Computed values

HSE06 run on double perovskite La2MgGeO6, substitutional carbon on the oxygen site (C_O), 16.7% C (remark: doubtful) finished: max. atomic spin moment m_s = 1.051 μB
r²SCAN run on (010)-oriented CuMg2 surface in #70, 8.9 Å film finished: specific surface energy = 1.1 J/m2
r2SCAN+SOC run on Y2Pd4GaSn3 in C222, Cu substituting for Pd (site 2 of 3), 1 in 12 finished: DOS within ~0.4 eV of E_F = 0.453 states/eV per atom
r2SCAN+rVV10 run on LaNi6Si4 in P-6m2, neutral H interstitial, 33-atom cell finished: DOS within ~0.4 eV of E_F = 0.526 states/eV per atom
r²SCAN run on Sc3NiAl5 in P31m, neutral Sc-on-Al antisite (6-fold site), 27-atom cell finished: DOS within ~0.4 eV of E_F = 0.421 states/eV per atom
r²SCAN run on Cu4BaP2 in #12, substitutional arsenic on the phosphorus site (As_P), 1 in 10 finished: unit cell dimension a = 3.968 Å, cell parameter along the b axis = 15.23 Å, length of lattice vector c = 4.034 Å, ⟨d_NN⟩ (dopant site, 4-fold coordination) = 2.390 Å, volume change per atom = 0.673 %
PBEsol run on Zn3SSeTe in #44 (remark: doubtful) finished: orientationally averaged electronic relative permittivity ε_r,∞ = 7.691, mean long-wavelength refractive index = 2.773
MACE-MPA-0 (machine-learned potential) run on AlIr2TiY in #119 finished: elastic stiffness coefficient c44 = 32.08 GPa, ν_H = 0.386, polycrystalline longitudinal elastic wave velocity v_l = 4.322 km/s, transverse elastic wave velocity in the polycrystal = 1.865 km/s, θ_D from the mean sound velocity = 236.6 K
HSE06+D3(BJ) run on Mo3TiS7Se in #6, substitutional arsenic on the sulfur site (As_S) (site 6 of 7), 1 in 28 finished: DOS within ~0.4 eV of E_F = 0.171 states/eV per atom
r²SCAN run on Ta2Sc4B3C in #1 finished: density ρ = 6.130 g cm⁻³, average nearest-neighbor distance = 2.238 Å, unit cell dimension a = 5.740 Å, cell parameter along the b axis = 5.772 Å, length of lattice vector c = 5.779 Å, C–neighbour distance averaged over the 6 closest atoms = 2.286 Å
r2SCAN+D3(BJ) run on BiTeCl in #186, 2D sheet, 1 layer finished: average nearest-neighbor distance = 2.969 Å, thickness excluding van der Waals radii = 3.379 Å, unit cell dimension a = 4.257 Å
r²SCAN run on zinc-blende CdTe, substitutional palladium on the cadmium site (Pd_Cd), 1 in 16 (remark: doubtful) finished: total magnetic moment per cell = 0.250 μB, max. atomic spin moment m_s = 0.086 μB